Computed values

Fr2MoOCl5 (space group I4mm), (100) surface, 3.6 Å film; r²SCAN; maximum atom-resolved spin moment: 0.481 μB